Simulation summary

When aqueous-phase [Al(C5H7O2)(OH)(H2O)3]+ (octahedral, singlet, ligand bound by 2 carbonyl O; ligand, in any protonation state: acetylacetonate) is calculated with ωB97M-V/SMD//B3LYP-D4 with no outer waters, the lowest Wiberg bond order from Al to the ligand's carbonyl O is 0.41, the highest Wiberg bond order from Al to the ligand's carbonyl O is 0.42, the Wiberg bond order from Al to hydroxide is 0.58 and the Wiberg bond order from Al to water is 0.32.